Computed values

Formula  Space group  Theory  Result
LiLuN4O12  P1, No. 1  DFT-HSE06  calculated band gap 5.34 eV
SSe2Y  Cmcm, No. 63  rev-vdW-DF2  volume 21.9 Å³ per atom
Ni2O5Zr  P-1, No. 2  r²SCAN+U  volume 11.9 Å³ per atom
Zr5TiN2  Pmmm  DFT-r2SCAN  volume 17.4 Å³ per atom